Computed values

r²SCAN run on AlNb (P6₃/mmc, #194) finished: θ_D from elastic constants = 447.6 K